{"formula": "Co₂CrGe Heusler alloy", "xc": "r2SCAN", "D_calc [g cm⁻³]": 8.75, "energy above the convex hull of competing phases [meV per atom]": -3, "cohesive energy [eV atom⁻¹]": 4.30, "density of states at the Fermi energy [per eV per atom]": 0.49}
{"formula": "perovskite lanthanum rhodium oxide", "experimental value": "density = 7.866 g/cm³ (perovskite, from unit-cell volume)", "xc": "r2SCAN", "D_calc [g cm⁻³]": 7.68, "energy above the convex hull of competing phases [meV per atom]": -70, "cohesive energy [eV atom⁻¹]": 5.97}